r2SCAN+rVV10 predicts that the reaction N-H* + Mo(NtBu)2(NMe2)2 → N-Mo(NtBu)(NHtBu)(NMe2)2* (Mo(NtBu)2(NMe2)2 = bis(tert-butylimido)bis(dimethylamido)molybdenum) on AlN(0001) with 3/4 ML NH₂ and 1/4 ML NH₃ on the top-layer Al atoms (slab cell with a surface area of 1.00 nm²) (remark: this method missed its lab check on barriers; a lower path may exist; crowded by its periodic images; the polar slab has an unscreened field; the saddle may be that of another motion) has a surface reaction barrier starting from the adsorbed state of 2.01 eV and a ΔE_TS (vs. separated reactants) of 1.04 eV.
r2SCAN+rVV10 predicts that the reaction AlHMe2 → C2H6Al* + H* (by C-H scission, with the H going to the surface's N; AlHMe2 = hydridodimethylaluminium) on clean (100) surface of TiN (slab cell with a surface area of 1.16 nm²) (remark: this method missed its lab check on barriers) has a surface reaction barrier starting from the adsorbed state of 1.55 eV and a ΔE_TS (vs. separated reactants) of -1.03 eV.
rev-vdW-DF2//r2SCAN+rVV10 gives the reaction Ge2H6(g) → GeH3* + GeH3* (dissociative adsorption; GeH3 goes to the Si atom and GeH3 to the Ge atom) at two bonded surface atoms (bare Si and bare Ge) on otherwise hydrogen-terminated Si(110) surface (lateral cell area of 1.25 nm²) (remark: r2SCAN+rVV10 missed its lab check on barriers) a barrier height referenced to the adsorbed state of 0.51 eV, a relative energy of the transition state (zero = separated reactants) of 0.04 eV and an overall activation energy, largest rise from any state to a later one of 0.51 eV.
RPBE//r2SCAN+rVV10 gives the reaction N-H* + BCl3 → N-BCl2* + HCl (first ligand exchange) on Si(100)-(2×1), with one NH2 and one H on each dimer, and every NH2 on the same side of the row (1.18 nm² cell) (remark: r2SCAN+rVV10 missed its lab check on barriers) an E_act (adsorbed reactants → TS) of 0.37 eV, a transition state energy E_TS referenced to the non-interacting reactants of 0.22 eV, a reverse barrier (from an intermediate) of 0.56 eV and an overall ΔE‡ including the desorption step (greatest rise from any state to any that follows it) of 0.37 eV.
r2SCAN+rVV10 gives the reaction O-Si(nPr)(OMe)2* + H2O → O-Si(OH)(OMe)2* + C3H8 (co-reactant's ligand exchange; following O-H* + Si(nPr)(OMe)3 → O-Si(nPr)(OMe)2* + MeOH; the grafted Si is bonded to one O of the surface) on α-cristobalite SiO2(101) with 4.9 single silanols per nm² (1.63 nm² cell) (remark: this method missed its lab check on barriers; a higher saddle may lie on the way) a barrier height referenced to the adsorbed state of 2.31 eV, a relative energy of the transition state (zero = separated reactants) of 1.67 eV and an E_a,rev (from adsorbed products) of 3.07 eV.
rev-vdW-DF2//r2SCAN+rVV10 gives the reaction O-H* + SiMe3(NMe2) → O-SiMe3* + HNMe2 (SiMe3(NMe2) = (dimethylamino)trimethylsilane) on (0001) surface of β-Si₃N₄ with 6.0 OH and 6.0 NH groups per square nanometre (slab cell with a surface area of 1.50 nm²) (remark: r2SCAN+rVV10 missed its lab check on barriers; a higher saddle may lie on the way; the saddle covers only part of the step; the slab has a lower form) a surface reaction barrier starting from the adsorbed state of 0.68 eV and a ΔE_TS (vs. separated reactants) of -0.23 eV.
rev-vdW-DF2//r2SCAN+rVV10 gives the reaction Ge-H* + TiCl4 → Ge-TiCl3* + HCl (ligand exchange on a hydrogen-ended surface) on dimerized Ge(100)-(2×1), θ(H) = 1 ML, one H on every dimer atom (lateral cell area of 1.28 nm²) (remark: not checked against measurements) a barrier height referenced to the adsorbed state of 1.25 eV, a relative energy of the transition state (zero = separated reactants) of 0.89 eV, an E_a,rev (from adsorbed products) of 0.28 eV and an E_a,overall incl. desorption (largest energy increase from any state to a later one) of 1.25 eV.
ωB97M-V//r2SCAN+rVV10 predicts that the reaction O-H* + SiMe3(NMe2) → O-SiMe3* + HNMe2 (SiMe3(NMe2) = (dimethylamino)trimethylsilane) on aminated m-HfO₂(001) slab carrying bridge-bonded NH₂ (3.8 nm⁻²) and bridge-bonded OH (3.8 nm⁻²) (slab cell with a surface area of 1.06 nm²) (remark: r2SCAN+rVV10 missed its lab check on barriers; a lower path may exist; the slab has a lower form) has a surface reaction barrier starting from the adsorbed state of 2.28 eV and a ΔE_TS (vs. separated reactants) of 1.50 eV.
rev-vdW-DF2//r2SCAN+rVV10 predicts that the reaction O-H* + hexyne → O-(hexyne·H)* (hexyne = 3-hexyne) on hydroxylated m-ZrO₂(1̄11) with 4.5 × 10¹⁴ bridging OH/cm² (slab cell with a surface area of 1.33 nm²) (remark: r2SCAN+rVV10 missed its lab check on barriers; a lower path may exist) has a surface reaction barrier starting from the adsorbed state of 1.10 eV and a ΔE_TS (vs. separated reactants) of 0.43 eV.